crystal & space group & method & calculated density [g cm⁻³] & formation energy with respect to competing phases [meV per atom] & crystal binding energy relative to isolated atoms [eV/atom] \\
\hline
TlGaSiSe$_{4}$ & I222, no. 23 & r2SCAN+rVV10 & 5.21 & -17 & 3.62 \\